Calculations on a (110) slab of HoCu4In intermetallic in F-43m (terminated by 2 Cu, with HoCu2In beneath and, on the other side, HoCu2In-terminated, with 2 Cu beneath) with DFT-r2SCAN yield a mean specific surface energy of 1.65 J/m² and a tensile surface stress averaged over both faces and all in-plane directions of 1.2 N/m.
With r2SCAN+rVV10, we obtain for a (11-20) slab of indium aluminum arsenide (InAlAs2) in R3m (InAlAs2-terminated, with InAlAs2 beneath) an outward relaxation of surface Al atoms relative to the slab center of -0.57 angstrom and an outward relaxation of surface In atoms relative to the slab center of -0.35 angstrom.
Calculations on the (100) surface of ZnBeS2 in Pna21 (ending in ZnBeS2 over ZnBeS2, from the bulk band edges) with DFT-r2SCAN yield an electron affinity (EA) of 2.45 eV.
With r2SCAN+rVV10, we obtain for a (021) slab of zirconium selenide (ZrSe5) in Cmcm (terminated by 2 Se, with Se beneath and, on the other side, Se-terminated, with Se and Se beneath) a mean specific surface energy of 0.30 J/m² and a tensile surface stress averaged over both faces and all in-plane directions of 0.3 N/m.